Computed values

Task: estimate the DFT (PBEsol) result for Ga6N5P (space group P31m, #157).
Answer: effective mass of electrons 0.15 mₑ

Task: estimate the WC result for InSr2O4 (space group I4/mmm, #139).
Answer: lowest optical phonon frequency at Γ (imaginary shown as negative) 28.09 cm-1

Q: What does DFT (PBEsol) give for Hf2NbV5S12 (space group P1) (+3.6% biaxial strain in the (001) plane, other dimensions held)?
A: The ΔE vs. the undeformed cell is 22.03 meV per atom and the mean in-plane stress σ_∥ (positive = tensile) is 4.671 GPa.

Q: What does hybrid DFT (HSE06) give for NbTa3As4S4 (space group Pm, #6)?
A: The mean atomic volume is 18 Å³/atom.

Task: estimate the MS1 result for Ru2SrS4O2 (space group C2, #5) (+2% biaxial strain in (001), no Poisson relaxation).
Answer: computed band gap 0.0 eV

Task: estimate the SCAN+rVV10 result for InY3S6 (space group R3, #146).
Answer: ΔH_f -2.0 eV/atom

Task: estimate the CAM-B3LYP+SOC result for Ca3BaTe4 (space group P4/mmm, #123).
Answer: C33 79.74 GPa, C44 18.35 GPa, Poisson's ratio ν_H in the Hill approximation 0.236, v_L (polycrystal) 3.885 km/s, transverse sound velocity v_t of the polycrystalline aggregate 2.283 km/s and Θ_D (elastic) 227.6 K

Q: What does hybrid DFT (HSE06) give for ZnMgSi (space group P-62m, #189)?
A: The computed band gap is 0.0 eV.

Task: estimate the MACE-MPA-0 (machine-learned potential) result for Zr2GeC (space group R3m).
Answer: bulk modulus K 141 GPa

Q: What does DFT (PBEsol) give for Sn2Pb2SeSTe2 (space group P2/m, #10) (remark: doubtful: the cell and its end members may not have kept one structure)?
A: The enthalpy of mixing ΔH_mix from the P2/m end members PbSnSeTe and PbSnSTe is 5.655 meV per atom.

Task: estimate the PET-OMAD-S (machine-learned potential) result for HgZnSe2 (space group Pmn21) (remark: without LO-TO splitting).
Answer: highest-frequency Γ mode without LO–TO splitting 215 cm-1

Q: What does DFT (r2SCAN) give for MnAlSn (space group I4mm)?
A: The C33 is 204.5 GPa, the C44 is 125.9 GPa, the Poisson's ratio ν_H in the Hill approximation is 0.226, the v_L (polycrystal) is 6.012 km/s, the transverse sound velocity v_t of the polycrystalline aggregate is 3.576 km/s and the Θ_D (elastic) is 476.2 K.

Q: What does DFT (PBEsol) give for InCu2Rh (space group P4/mmm, #123)?
A: The resistivity ρ at 300 K is 9 μΩ-cm.

Q: What does PET-OMat-S (machine-learned potential) give for Nb5Ta (space group Cmmm, #65) (keeping the TaMo5 lattice) (remark: without LO-TO splitting)?
A: The highest-frequency Γ mode without LO–TO splitting is 250 cm-1.

Q: What does hybrid DFT (HSE06) give for VKCl3 (space group P63/mmc, #194) (remark: not the ground state)?
A: The mass per unit volume is 2.471 g/cc, the mean NN distance is 2.691 Å, the lattice parameter a is 7.000 Å, the unit-cell edge length c is 6.220 Å and the mean bond length between the K site and its 12 nearest neighbours is 3.626 Å.
Measurements on VKCl3 (P63/mmc) find a = 6.9, c = 5.98 Å (hexagonal, CsNiCl3 type).

Task: estimate the DFT (PBEsol) result for Ti2VSiC4 (space group P3m1, #156) (-1% strain applied along the [11-20] axis).
Answer: lowest optical phonon frequency at Γ (imaginary shown as negative) 81.41 cm-1

Q: What does OFR2 give for GaIn2Sc3N6 (space group P3m1, #156)?
A: The mean atomic volume is 14 Å³/atom.

Q: What does HISS give for CuNiN (space group P4/nmm, #129) (under an applied pressure of 12 GPa) (remark: doubtful: it relaxed to a cell whose proportions differ from the given one's by over 8%)?
A: The lowest optical phonon frequency at Γ (imaginary shown as negative) is 17.32 cm-1.

Q: What does r2SCAN+rVV10 give for Co6In2CN (space group Fm-3m)?
A: The density of states within about 0.4 eV of the Fermi energy is 0.426 states/eV per atom, the spin polarization P close to the Fermi level is -31.04 % and the largest atomic spin magnetic moment is 1.189 μB.

Q: What does r2SCAN+D3(BJ)-ATM give for OsCs2O2Cl4 (space group C2/m, #12) (remark: doubtful)?
A: The effective mass of electrons is 6.26 mₑ.

Q: What does DFT (r2SCAN) give for SnCa2GeAs4 (space group I-4, #82) (remark: without LO-TO splitting)?
A: The highest-frequency Γ mode without LO–TO splitting is 272 cm-1.

Task: estimate the hybrid DFT (HSE06) result for Ag3Ru3MoTa (space group P-6m2, #187) (keeping the TaMoRu3Pt3 lattice).
Answer: computed band gap 0.0 eV

Q: What does r2SCAN+rVV10 give for AlSr2O3H (space group I4mm, #107) ((110)-plane biaxial strain: -3%)?
A: The computed smallest valence-to-conduction band gap at the same k-point is 4.951 eV.

Task: estimate the DFT (PBEsol) result for AgLaO3 (space group Ama2, #40).
Answer: ΔH_f -1.9 eV/atom